DFT results

PW91 run on AsAlO₃ (R3m, no. 160), under 1.5 GPa pressure finished: electron effective mass = 0.74 m_0